Task: estimate the r2SCAN + one-dimensional multiphonon theory with HSE06 coupling result for interstitial Ag in baddeleyite-type HfO2 (total magnetic moment 1 μB for q = +2 and 0 μB for q = +1) (remark: one vibration describes it poorly; the host also self-traps holes; from an extrapolated curve; such values missed their lab check badly, and real capture can be far faster).
Answer: direct non-radiative multiphonon capture cross-section for holes at 300 K, defect initially in charge state +1 8.3e-18 cm²